First-principles data

Calculations on C$_{15}$H$_{13}$N$_{5}$O (P$\bar{1}$) with r2SCAN+rVV10 yield a hole effective mass at 13° from [1$\bar{1}$0] of 10 m₀ and a m$_{h}$ at 9° to the (001) plane normal of 25 m₀.